wurtzite AlN with 16.7% B on the cation sublattice, the B atoms occupying only every other basal plane (homogeneous ferroelectric switching via the layered hexagonal (h-BN-like) state, Al₄₀B₈N₄₈ supercell, zero external stress) was studied in r²SCAN+rVV10 (remark: not checked against measurements), where its energy barrier for polarization reversal equals 316.3 meV per formula unit and its energy difference between the reversed and initial states at fixed dopant positions equals -0.1 meV per formula unit.
Within LDA, Mg-substituted polar orthorhombic ZrO₂ with Mg on 3.12% of cation sites and 1.56% of the O sites vacant to compensate it ((111) thin film, in-plane biaxial strain 0%, one Zr₃₁MgO₆₃ quasirandom supercell, homogeneous ferroelectric switching along the Pbcm path in which O²⁻ penetrates the cation planes) (remark: not checked against measurements) is found to have an energy barrier for polarization reversal of 130.5 meV per formula unit, an energy difference between the reversed and initial states at fixed dopant positions of 0.0 meV per formula unit and a Psp (half the switching charge along c) of 65.5 μC cm⁻².
Within LDA, polar orthorhombic (Pca21) ZrO₂ with C on 3.12% of the cation sites (σ = 0, Zr₃₁CO₆₄ SQS (one configuration), lowest path found for P reversal of 32 f.u., no constraint on the path) (remark: not checked against measurements) is found to have an energy barrier for polarization reversal of 68.8 meV per formula unit.
Within HSE06 on r²SCAN+rVV10 geometries, wurtzite AlN co-doped with Zn (4.17% of cation sites) and Ta (2.08% of cation sites) (σ = 0, Al₄₅Zn₂TaN₄₈ SQS (one configuration), lowest path found for P reversal of 48 f.u., no constraint on the path) (remark: not checked against measurements) is found to have an energy barrier for polarization reversal of 87.1 meV per formula unit.
wz-GaN with Si and compensating vacancies on 6.25% and 2.08% of the cation lattice sites, respectively (σ = 0, Ga₄₄Si₃N₄₈ SQS (one configuration), lowest path found for P reversal of 48 f.u., no constraint on the path) was studied in GGA-PBEsol (remark: not checked against measurements), where its energy barrier for polarization reversal equals 91.8 meV per formula unit.
Within r²SCAN, wurtzite-structure Al₀.₆₇Sc₀.₃₃N with 12.5% of its cation sites occupied by La (σ = 0, Al₂₆Sc₁₆La₆N₄₈ SQS (one configuration), lowest path found for P reversal of 48 f.u., no constraint on the path) (remark: not checked against measurements) is found to have an energy barrier for polarization reversal of 34.2 meV per formula unit.
La/Ta co-substituted Pca2₁ HfO₂ (La on 3.12% of cation sites, Ta on 3.12% of cation sites) (zero stress, one Hf₃₀LaTaO₆₄ SQS supercell, coherent switching, oxygen moving across the cation planes, Pbcm pathway) was studied in GGA-PBEsol (remark: not checked against measurements), where its energy barrier for polarization reversal equals 160.8 meV per formula unit, its energy difference between the reversed and initial states at fixed dopant positions equals 0.2 meV per formula unit and its Psp (half the switching charge along c) equals 68.0 μC cm⁻².
wurtzite-structure GaN with 4.17% of its cation sites occupied by B ((0001) thin film, 0% epitaxial strain, one Ga₄₆B₂N₄₈ SQS supercell, lowest unconstrained path found for ferroelectric switching of 48 f.u.) was studied in r²SCAN (remark: not checked against measurements), where its energy barrier for polarization reversal equals 109.5 meV per formula unit.
wurtzite-structure Al₀.₆₇Sc₀.₃₃N with 4.17% of its cation sites occupied by Lu (σ = 0, Al₃₀Sc₁₆Lu₂N₄₈ SQS (one configuration), homogeneous P reversal, wurtzite → h-BN-like → inverted wurtzite) was studied in r²SCAN+rVV10 (remark: not checked against measurements), where its energy barrier for polarization reversal equals 79.8 meV per formula unit, its energy difference between the reversed and initial states at fixed dopant positions equals 0.7 meV per formula unit and its Psp (half the switching charge along c) equals 105.9 μC cm⁻².
ZnO in the B4 (wurtzite) structure ((0001) film strained biaxially by -1%, single-domain switching through the nonpolar layered hexagonal structure) was studied in RPA@r²SCAN on r²SCAN+rVV10 geometries (remark: not checked against measurements), where its energy barrier for polarization reversal equals 342.1 meV per formula unit.
Al/Nb co-substituted Pca2₁ HfO₂ (Al on 3.12% of cation sites, Nb on 3.12% of cation sites) (zero stress, single Hf₃₀AlNbO₆₄ SQS cell, homogeneous polarization switching with polar and spacer layers interchanged) was studied in LDA (remark: not checked against measurements), where its energy barrier for polarization reversal equals 107.8 meV per formula unit, its energy difference between the reversed and initial states at fixed dopant positions equals -1.7 meV per formula unit and its Psp (half the switching charge along c) equals 55.1 μC cm⁻².
Within r²SCAN+rVV10, ZrO₂ (Pca2₁) ((001) film, -1% biaxial strain, lowest-barrier unconstrained switching path found, 32 f.u.) (remark: not checked against measurements) is found to have an energy barrier for polarization reversal of 30.9 meV per formula unit.
Within LDA, wurtzite AlN co-doped with Ca (25% of cation sites) and Zr (25% of cation sites) (σ = 0, Al₂₄Ca₁₂Zr₁₂N₄₈ SQS (one configuration), lowest path found for P reversal of 48 f.u., no constraint on the path) (remark: not checked against measurements) is found to have an energy barrier for polarization reversal of 23.1 meV per formula unit.
Within r²SCAN+rVV10, wurtzite-structure AlN with 16.7% of its cation sites occupied by Sc (-3% biaxially strained (0001) film, disorder represented by a single Al₄₀Sc₈N₄₈ SQS, concerted polarization flip through the flat-layered hexagonal structure) (remark: not checked against measurements) is found to have an energy barrier for polarization reversal of 587.3 meV per formula unit and an energy difference between the reversed and initial states at fixed dopant positions of 1.6 meV per formula unit.
Al-substituted polar orthorhombic ZrO₂ with Al on 6.25% of cation sites and 1.56% of the O sites vacant to compensate it ((111) thin film, in-plane biaxial strain -1%, one Zr₃₀Al₂O₆₃ quasirandom supercell, homogeneous ferroelectric switching along the Pbcm path in which O²⁻ penetrates the cation planes) was studied in r²SCAN+rVV10 (remark: not checked against measurements; the polar phase is strongly distorted), where its energy barrier for polarization reversal equals 121.1 meV per formula unit, its energy difference between the reversed and initial states at fixed dopant positions equals 14.3 meV per formula unit, its Psp (half the switching charge along c) equals 74.0 μC cm⁻² and its spontaneous polarisation normal to the film surface, Ps,⊥ equals 43.8 μC cm⁻².
Within HSE06 on r²SCAN+rVV10 geometries, polar orthorhombic (Pca21) HfO2 with C on 6.25% of the cation sites (stress-free, one quasi-random Hf30C2O64 cell, uniform polarization reversal through the tetragonal structure) (remark: not checked against measurements; the tetragonal structure is no minimum here, so the path may pass by others) is found to have an energy barrier for polarization reversal of 103.7 meV per formula unit.